amorphous indium-gallium oxide (2:1 In:Ga), Ga atom (neighbours O at 1.83, 1.88, 1.89 and 1.89 Å; nearest metal Ga at 3.10 Å; 1.94 Å from the defect) at an O vacancy (charge +2; the missing O was bonded to 2 In and 1 Ga; nearest metals Ga at 1.9 Å, In at 2.5 Å, In at 2.8 Å, In at 3.2 Å and In at 3.6 Å); HSE06 on r2SCAN geometries (remark: such values missed their lab check; a learned potential made the glass; includes a lasting rearrangement of the glass); NQCC C_Q for Ga-71: 26.0 MHz; electric-field-gradient (EFG) asymmetry η: 0.31
amorphous gallium-zinc oxide (2:1 Ga:Zn), Ga atom (bonded to 5 O; 2.59 Å from the defect) at interstitial H (charge -1; as a hydroxyl; nearest metals Ga at 2.4 Å, Ga at 2.6 Å, Ga at 2.9 Å, Zn at 3.0 Å and Ga at 3.1 Å); LAK on r2SCAN geometries (remark: such values missed their lab check; a learned potential made the glass; metals trap two of the electrons); NQCC C_Q for Ga-71: -10.0 MHz
amorphous phase of In-Ga-Zn-O with 1:3:6 cation stoichiometry, Ga atom (bonded to 4 O at 1.81 to 1.87 Å), quenched, defect-free, sample ID 8; DFT (r2SCAN) (remark: such values missed their lab check; a learned potential made the glass); NQCC C_Q for Ga-71: 18.0 MHz; electric-field-gradient (EFG) asymmetry η: 0.51
amorphous gallium-zinc oxide (1:1 Ga:Zn), Ga atom (bonded to 4 O; 3.64 Å from the defect) at an O vacancy holding one H (charge +1; as H on metal; the missing O was bonded to 1 Ga and 3 Zn; nearest metals Zn at 1.7 Å, Zn at 2.0 Å, Ga at 2.1 Å, Zn at 2.9 Å and Ga at 3.4 Å); LAK on r2SCAN geometries (remark: such values missed their lab check; a learned potential made the glass); NQCC C_Q for Ga-71: -12.7 MHz
amorphous In-Ga-Zn oxide (In:Ga:Zn = 2:1:3), Ga atom (bonded to 5 O; 2.51 Å from the defect) at interstitial H (charge +1; as a hydroxyl; nearest metals Ga at 2.5 Å, In at 2.5 Å, Ga at 2.8 Å, Zn at 2.9 Å and In at 2.9 Å); HSE06 on r2SCAN geometries (remark: such values missed their lab check; a learned potential made the glass); NQCC C_Q for Ga-71: -8.1 MHz
amorphous In-Ga oxide (In:Ga = 1:1), Ga atom (bonded to 4 O; 2.67 Å from the defect) at interstitial H (charge +1; as a hydroxyl; nearest metals Ga at 2.4 Å, Ga at 2.7 Å, In at 2.8 Å, In at 2.8 Å and In at 2.8 Å); LAK on r2SCAN geometries (remark: such values missed their lab check; a learned potential made the glass); NQCC C_Q for Ga-71: 22.2 MHz
amorphous phase of In-Ga-Zn-O with 1:1:2 cation stoichiometry, Ga atom (bonded to 4 O at 1.79 to 1.92 Å), quenched, defect-free, sample ID 7; HSE06 on r2SCAN geometries (remark: such values missed their lab check; a learned potential made the glass); NQCC C_Q for Ga-71: 28.0 MHz
amorphous phase of In-Ga-Zn-O with 4:1:1 cation stoichiometry, Ga atom (bonded to 4 O at 1.82 to 1.89 Å) (the higher in coupling of 2 such), quenched, defect-free, sample ID 7; DFT (r2SCAN) (remark: such values missed their lab check; a learned potential made the glass); NQCC C_Q for Ga-71: 13.2 MHz; electric-field-gradient (EFG) asymmetry η: 0.44
amorphous phase of In-Ga-Zn-O with 1:2:1 cation stoichiometry, Ga atom (bonded to 4 O; 3.15 Å from the defect) at interstitial H (charge +1; as a hydroxyl; nearest metals Ga at 2.3 Å, Ga at 2.6 Å, In at 2.7 Å, Ga at 2.8 Å and In at 3.0 Å); DFT (r2SCAN) (remark: such values missed their lab check; a learned potential made the glass; the sign means little, as η is near 1); NQCC C_Q for Ga-71: -17.3 MHz; electric-field-gradient (EFG) asymmetry η: 0.95
amorphous indium-gallium oxide (1:5 In:Ga), Ga atom (bonded to 5 O; 2.40 Å from the defect) at interstitial H (charge +1; as a hydroxyl; nearest metals Ga at 2.4 Å, Ga at 2.5 Å, Ga at 2.7 Å, Ga at 2.7 Å and In at 3.5 Å); LAK on r2SCAN geometries (remark: such values missed their lab check; a learned potential made the glass; includes a lasting rearrangement of the glass); NQCC C_Q for Ga-71: -15.3 MHz
amorphous gallium-zinc oxide (5:1 Ga:Zn), Ga atom (bonded to 4 O; 2.06 Å from the defect) at an O vacancy with two H 2.7 and 4.2 Å away (charge +2; as one H on metal and a hydroxyl; the missing O was bonded to 3 Ga; the metals nearest to the vacant site are Ga at 2.0 Å, Ga at 2.1 Å, Ga at 2.4 Å, Ga at 2.8 Å and Ga at 3.4 Å); HSE06 on r2SCAN geometries (remark: such values missed their lab check; a learned potential made the glass); NQCC C_Q for Ga-71: 18.8 MHz
amorphous phase of In-Ga-Zn-O with 1:4:1 cation stoichiometry, Ga atom (bonded to 4 O at 1.83 to 1.93 Å), quenched, defect-free, sample ID 5; DFT (r2SCAN) (remark: such values missed their lab check; a learned potential made the glass; the sign means little, as η is near 1); NQCC C_Q for Ga-71: -15.5 MHz; electric-field-gradient (EFG) asymmetry η: 0.96
amorphous indium-gallium oxide (1:2 In:Ga), Ga atom (bonded to 5 O; to 4 O without the defect; 2.66 Å from the defect) at interstitial H (charge +1; as a hydroxyl; nearest metals Ga at 2.3 Å, In at 2.6 Å, In at 2.6 Å, Ga at 2.7 Å and Ga at 2.7 Å); DFT (r2SCAN) (remark: such values missed their lab check; a learned potential made the glass); NQCC C_Q for Ga-71: 15.0 MHz; electric-field-gradient (EFG) asymmetry η: 0.64
amorphous phase of In-Ga-Zn-O with 3:2:1 cation stoichiometry, Ga atom (bonded to 4 O; 3.45 Å from the defect) at interstitial H (charge -1; as H on metal; nearest metals Zn at 1.7 Å, In at 2.0 Å, Ga at 3.0 Å, In at 3.3 Å and Zn at 3.4 Å); DFT (r2SCAN) (remark: such values missed their lab check; a learned potential made the glass; usually not the lowest form at this charge; includes a lasting rearrangement of the glass); NQCC C_Q for Ga-71: -21.8 MHz; electric-field-gradient (EFG) asymmetry η: 0.78
amorphous In-Ga-Zn oxide (In:Ga:Zn = 1:3:2), Ga atom (bonded to 4 O; 3.74 Å from the defect) at an O vacancy (charge +2; the missing O was bonded to 2 Ga and 1 Zn; nearest metals Ga at 1.9 Å, Zn at 2.1 Å, Ga at 2.6 Å, Ga at 3.2 Å and Zn at 3.3 Å); DFT (r2SCAN) (remark: such values missed their lab check; a learned potential made the glass); NQCC C_Q for Ga-71: 17.7 MHz; electric-field-gradient (EFG) asymmetry η: 0.33
amorphous phase of In-Ga-Zn-O with 2:3:1 cation stoichiometry, Ga atom (bonded to 4 O; 3.14 Å from the defect) at an O vacancy holding one H (charge +1; as H on metal; the missing O was bonded to 3 In; nearest metals In at 2.0 Å, In at 2.1 Å, In at 2.4 Å, Ga at 3.1 Å and Zn at 3.3 Å); DFT (r2SCAN) (remark: such values missed their lab check; a learned potential made the glass); NQCC C_Q for Ga-71: -15.1 MHz; electric-field-gradient (EFG) asymmetry η: 0.82
amorphous form of Ga2O3, Ga atom (bonded to 4 O; 3.65 Å from the defect) at an O vacancy with one H 2.1 Å away (charge -1; as H on metal; the missing O was bonded to 3 Ga; the metals nearest to the vacant site are Ga at 1.4 Å, Ga at 1.6 Å, Ga at 2.2 Å, Ga at 3.2 Å and Ga at 3.6 Å); LAK on r2SCAN geometries (remark: such values missed their lab check; a learned potential made the glass; metals trap two of the electrons; the sign means little, as η is near 1); NQCC C_Q for Ga-71: 16.9 MHz
a-InGaZnO4 cooled at a rate of 3 × 10¹² K/s, Ga atom (bonded to 4 O; 3.13 Å from the defect) at an O vacancy with one H 3.6 Å away (charge -1; as H on metal; the missing O was bonded to 2 In and 1 Zn; the metals nearest to the vacant site are Zn at 1.4 Å, Ga at 1.5 Å, In at 2.4 Å, Zn at 2.9 Å and Zn at 3.5 Å); DFT (r2SCAN) (remark: such values missed their lab check; a learned potential made the glass; metals trap two of the electrons, and in HSE06 such forms are almost never as stable as charge +1); NQCC C_Q for Ga-71: -12.6 MHz; electric-field-gradient (EFG) asymmetry η: 0.53
amorphous Ga-Zn oxide (Ga:Zn = 1:5), Ga atom (bonded to 4 O; 2.87 Å from the defect) at an O vacancy (charge +2; the missing O was bonded to 2 Ga and 1 Zn; nearest metals Zn at 2.3 Å, Ga at 2.9 Å, Ga at 2.9 Å, Zn at 3.0 Å and Zn at 3.2 Å); DFT (r2SCAN) (remark: such values missed their lab check; a learned potential made the glass; includes a lasting rearrangement of the glass); NQCC C_Q for Ga-71: 15.5 MHz; electric-field-gradient (EFG) asymmetry η: 0.13
amorphous gallium-zinc oxide (1:2 Ga:Zn), Ga atom (bonded to 5 O; 3.76 Å from the defect) at an O vacancy (charge +2; the missing O was bonded to 4 Zn; nearest metals Zn at 1.9 Å, Zn at 2.1 Å, Zn at 2.4 Å, Zn at 3.0 Å and Zn at 3.3 Å); DFT (r2SCAN) (remark: such values missed their lab check; a learned potential made the glass); NQCC C_Q for Ga-71: 20.9 MHz; electric-field-gradient (EFG) asymmetry η: 0.35
amorphous In-Ga oxide (In:Ga = 3:1), Ga atom (bonded to 6 O; to 5 O without the defect; 3.95 Å from the defect) at an O vacancy with one H 3.6 Å away (charge -1; as H on metal; the missing O was bonded to 3 In and 1 Ga; the metals nearest to the vacant site are Ga at 1.3 Å, In at 1.7 Å, In at 2.6 Å, In at 2.6 Å and In at 3.7 Å); HSE06 on r2SCAN geometries (remark: such values missed their lab check; a learned potential made the glass; metals trap two of the electrons, and in HSE06 such forms are almost never as stable as charge +1); NQCC C_Q for Ga-71: -4.6 MHz
amorphous phase of In-Ga-Zn-O with 1:1:4 cation stoichiometry, Ga atom (bonded to 4 O; 3.97 Å from the defect) (the higher in coupling of 2 such) at an O vacancy with one H 4.2 Å away (charge -1; as H on metal; the missing O was bonded to 4 Zn; the metals nearest to the vacant site are Zn at 1.5 Å, Zn at 1.7 Å, In at 2.1 Å, Zn at 2.7 Å and Zn at 3.3 Å); DFT (r2SCAN) (remark: such values missed their lab check; a learned potential made the glass; it may ionize in a larger cell; metals trap two of the electrons, and in HSE06 such forms are almost never as stable as charge +1); NQCC C_Q for Ga-71: 15.1 MHz; electric-field-gradient (EFG) asymmetry η: 0.56
amorphous phase of In-Ga-Zn-O with 2:1:2 cation stoichiometry, Ga atom (bonded to 4 O and 1 H; to 4 O without the defect; 2.03 Å from the defect) at interstitial H (charge -1; as H on metal; nearest metals Zn at 1.7 Å, Ga at 2.0 Å, Zn at 2.0 Å, Ga at 3.1 Å and Zn at 3.2 Å); HSE06 on r2SCAN geometries (remark: such values missed their lab check; a learned potential made the glass; usually not the lowest form at this charge); NQCC C_Q for Ga-71: -24.9 MHz